Simulation summary

BiRhS in No. 198; DFT-r2SCAN; E_f: -0.5 eV atom⁻¹
hexagonal yttria in No. 164; r²SCAN+rVV10; E_f: -3.9 eV atom⁻¹; vs lab value: Y2O3 (C-type (bcc), Ia-3): formation enthalpy = -1906 kJ/mol (298.15 K)
Rh2Pd2Be3Al in No. 123; DFT-PBEsol; E_f: -0.8 eV atom⁻¹
FeRuP8 in No. 5; DFT-r2SCAN; E_f: -0.4 eV atom⁻¹